Simulation summary

Task: estimate the LAK on r2SCAN geometries result for an O atom (bonded to 1 In and 2 Ga; 3.12 Å from the defect) at interstitial H (charge -1; as H on metal; nearest metals In at 1.8 Å, Zn at 2.0 Å, Ga at 2.9 Å, Ga at 3.0 Å and Ga at 3.2 Å) in InGaZnO<sub>4</sub> in the amorphous state (remark: such values missed their lab check; a learned potential made the glass; usually not the lowest form at this charge; includes a lasting rearrangement of the glass).
Answer: oxygen-17 quadrupolar coupling C_Q 5.52 MHz

Q: What does r2SCAN give for an O atom (bonded to 4 In; 3.10 Å from the defect) at interstitial H (charge +1; as a hydroxyl; nearest metals Zn at 2.4 Å, Zn at 2.4 Å, In at 2.5 Å, Zn at 2.8 Å and In at 2.9 Å) in amorphous phase of In-Ga-Zn-O with 5:1:6 cation stoichiometry (remark: such values missed their lab check; a learned potential made the glass)?
A: The oxygen-17 quadrupolar coupling C_Q is 3.92 MHz and the EFG asymmetry parameter η is 0.52.